Computed values

- Al5FeSc (P4/mmm, No. 123), neutral Al-site vacancy (11-fold site), 28-atom cell, from the pure elements: PET-OMat-S (machine-learned potential) formation energy 2.40 eV
- Sn7Ni3 (Im-3m, No. 229), neutral Sn-on-Ni antisite, 40-atom cell, Sn-rich: r2SCAN+rVV10 formation energy 1.66 eV
- Sn4Au3CaBa2 (P-4m2, No. 115), neutral interstitial Ba, 30-atom cell, from the pure elements: DFT (PBEsol) formation energy 0.89 eV
- Ga3Ba4Ge (Pmm2, No. 25), neutral Ba-site vacancy (next to 8 Ba, 3 Ga and 4 Ge), 32-atom cell, from the pure elements: hybrid DFT (HSE06) (remark: doubtful: it includes the strain energy of another functional's geometry) formation energy 2.01 eV
- VCaB4 (P6/mmm, No. 191), neutral Ca-site vacancy, 24-atom cell, from the pure elements: revTPSS (remark: doubtful: it includes the strain energy of another functional's geometry) formation energy 1.45 eV
- RuV5Si2 (P-4m2, No. 115), neutral Ru-site vacancy, 32-atom cell, from the pure elements: DFT (PBEsol) formation energy 3.83 eV
- PtSn4S10 (P-3m1, No. 164), neutral Pt-on-Sn antisite (site 2 of 2), 45-atom cell, from the pure elements: DFT (PBEsol) (remark: doubtful: it includes the strain energy of another functional's geometry) formation energy -0.71 eV
- MnPbNa2Br6 (R3, No. 146), neutral Br-site vacancy (site 2 of 2), 30-atom cell, from the pure elements: DFT (PBEsol) formation energy 2.98 eV
- Sc3Si5 (P31m, No. 157), neutral interstitial Si, 24-atom cell, Sc-rich: hybrid DFT (HSE06) (remark: doubtful: it includes the strain energy of another functional's geometry) formation energy 3.17 eV
- Rh4WMg3 (I4/mmm, No. 139), neutral W-on-Rh antisite, 32-atom cell, from the pure elements: DFT (r2SCAN) formation energy 3.00 eV
- double perovskite NiMnSc2O6, neutral O-site vacancy (site 2 of 3), 40-atom cell, from the pure elements: r2SCAN+rVV10 (remark: not the ground state; doubtful: it includes the strain energy of another functional's geometry) formation energy 4.40 eV
- In2ScYN4 (I4/mmm, No. 139), neutral F interstitial, 32-atom cell, from the pure elements: r2SCAN+D3(BJ)-ATM formation energy -0.29 eV